SiI4 adsorbed on bare W(110), coverage 0.88 per nm², reacted: split into Si (on W) and 4 × I (on W), 4 I-Si bonds opened by r2SCAN+rVV10 → shortest bond from adsorbate I to surface W 2.75 angstrom, shortest bond from adsorbate Si to surface W 2.42 angstrom